Computed values

crystal, symmetry, theory, magnetic moment per atom [μB/atom]
F6NaNiTl2, I4/mmm, PBEsol, 0.10